crystal & space group & functional & electronic density of states near the Fermi level (within about 0.4 eV) [states/eV per atom] \\
\hline
Ga4Ni4ScMgLa2 & C2/m, #12 & N12 & 0.773 \\